Computed values

DFT (r2SCAN) predicts that a germanium interstitial in germanium (at the measured lattice, charge 0, atom: Ge with 7 Ge at 2.43 to 3.02 Å, part of the defect) has a Bader charge of Ge (ground state) of 0.00 e and a change in the Bader charge of Ge (from the perfect crystal) of 0.00 e.

DFT (r2SCAN) predicts that a vacancy of Ge next to interstitial H in rutile GeO2 (P42/mnm) (charge -3) has a Bader charge of Ge (mean over 2 atoms 3.0 Å from the defect's centre) of 2.58 e, a Bader charge of O (mean over 2 atoms 3.0 Å from the defect's centre) of -1.30 e, a Bader charge of Ge (one atom 3.2 Å from the defect's centre) of 2.56 e, a Bader charge of O (mean over 2 atoms 3.2 Å from the defect's centre) of -1.30 e, a Bader charge of Ge (one atom 3.3 Å from the defect's centre) of 2.56 e and a Bader charge of Ge (one atom 3.7 Å from the defect's centre) of 2.57 e.